Computed values

When a Zn atom (bonded to 3 O and 1 H; to 4 O without the defect; 1.89 Å from the defect) at an O vacancy holding one H (charge +1; as H on metal; the missing O was bonded to 1 In, 2 Ga and 1 Zn; nearest metals Ga at 2.0 Å, Ga at 2.0 Å, Zn at 2.1 Å, In at 2.4 Å and Zn at 3.7 Å) in low-density a-InGaZnO4 (ρ = 5.24 g/cm³) is calculated with DFT (r2SCAN) (remark: such values missed their lab check; a learned potential made the glass; the structure isn't a minimum in HSE06), the QCC C_Q for Zn-67 is -33.5 MHz and the quadrupolar asymmetry parameter η_Q is 0.45.

We ran ωB97M-V/C-PCM//B3LYP-D4 on Ta–N bond breaking by OH⁻(aq) in the TaO(OH)2-NHTaO(OH)2 cluster model of an oxidized Ta nitride surface (3 further explicit waters, etchant at 1 mol/L, hydrolysis) (remark: this method missed its lab check; includes the metal's uptake of water; the metal may hold too few waters; forms with a further bridge, which can be much lower, were left out) and found that its Gibbs free energy of the reactant complex relative to the separated reactants at 25 °C is -188.2 kJ mol⁻¹, its ΔG‡ (Ta–N cleavage, 25 °C, vs. separated reactants) is -161.7 kJ mol⁻¹ and its free energy of the product complex with respect to the isolated reactants at 25 °C is -170.0 kJ mol⁻¹.

We ran rev-vdW-DF2 on the band of the bend of OH bonded to two Hf (the highest in wavenumber of 5 such; one mode per cell) at the reacting site after the step O-H* + HfBr4 → O-HfBr3* + HBr on hydroxylated (-111)-oriented monoclinic HfO2 surface with 2.3 × 10¹⁴ terminal and 2.3 × 10¹⁴ bridging OH per cm² (1.3 nm² cell) (remark: such values missed their lab check in r2SCAN+rVV10; the product may have lower forms) and found that its harmonic wavenumber is 1080 cm^-1.

When the conversion of surface-bound O2 to 2 O adatoms on the Ir(111) facet with an EtCp surface density of 1.9 per nm² (1.61 nm² cell) is calculated with harmonic transition-state theory on rev-vdW-DF2 (remark: this method missed its lab check on clean surfaces' barriers), the 200 °C forward rate constant, log10(k/s⁻¹) is 12.1, the 300 °C forward rate constant, log10(k/s⁻¹) is 12.2, the 400 °C forward rate constant, log10(k/s⁻¹) is 12.4 and the log10 k_b (s⁻¹ per site, unit coverages) at 300 °C is -7.8.

When the reaction O-H* + hexyne → O-(hexyne·H)* (hexyne = 3-hexyne) on native cobalt oxide, modelled as wurtzite CoO(0001) with 5.7 bridging OH/nm² (1.40 nm² cell) is calculated with optB88-vdW//r2SCAN+rVV10 (remark: not checked against measurements; this method nearly closes the oxide's gap), the energy of the adsorbed products relative to the separated reactants, with surface annealing is -1.93 eV.

We ran RPBE//rev-vdW-DF2 on single-atom B adsorbate on the Mo(110) facet (remark: the same calculation in rev-vdW-DF2 missed its lab check) and found that its ΔE_form (ref. BH3(g) and H2(g)) is -0.77 eV.

When the coherent (111) twin boundary in aluminum antimonide (F-43m) (a rotation twin, under 3% compressive strain along the plane's normal, counting the work against that constant stress, repeated every 34 Å) is calculated with DFT (r2SCAN) (remark: not checked against measurements; a shift away from the gap comes only from the repetition), the theoretical decrease in band gap is 0.002 eV, the valence band maximum relative to that of the perfect crystal is -0.003 eV and the ΔE_c relative to the perfect crystal (positive = higher in energy) is -0.005 eV.

When SrAu2Al2 (P4/nmm) (r2SCAN structure) is calculated with LAK + Boltzmann transport with a constant mean free path (remark: not checked against measurements), the transverse orbital magnetoresistance Δρ/ρ at Bλ = 100 T nm (averaged over three axes) is 2.8 %, the transverse orbital magnetoresistance Δρ/ρ at Bλ = 1000 T nm (averaged over three axes) is 87 %, the relative resistivity change from orbital motion in a longitudinal magnetic field, averaged over three axes at Bℓ = 100 T nm is 1.3 % and the relative resistivity change from orbital motion in a longitudinal magnetic field, averaged over three axes at Bℓ = 1000 T nm is 18 %.

When polar orthorhombic (Pca21) ZrO2 ((011) film at +3% biaxial strain) is calculated with DFT-LDA (remark: not checked against measurements), the mean static k value at fixed strain is 28.1, the out-of-plane static relative permittivity of the film, strain-clamped is 29.1, the mean optical dielectric constant is 5.49, the ε_11^S (static, a = long axis) is 23.6, the static dielectric constant along b at fixed strain is 29.8 and the static dielectric tensor component ε_33 at fixed strain, with 3 along the polar axis c is 30.9.

We ran DFT (r2SCAN) on interstitial Ru in diamond-cubic Ge (Fd-3m) (remark: the spin is unsure; a lower state may be missing) and found that its number of unpaired electrons (q = -1) is 1 and its on-site magnetic moment of Ru in the -1 charge state, integrated over the PAW sphere is 0.49 Bohr magnetons.

We ran rev-vdW-DF2 on the reaction CHCHCHC* → CCHCHC* + H* on Si-terminated C49-TiSi2(021) (axes a < c < b) (remark: not checked against measurements) and found that its reaction energy E_rxn, non-interacting separate adsorbates is 0.05 eV.

We ran rev-vdW-DF2 on a single Ag dopant replacing a host atom 3.1 Å under the W(100) surface (remark: this method missed its lab check on pure metals) and found that its substitutional energy of Ag at the W site (μ_Ag and μ_W from the pure solids) is 2.52 eV and its E_seg (vs. equivalent site 4.6 Å deep, negative when this site is preferred) is -0.01 eV.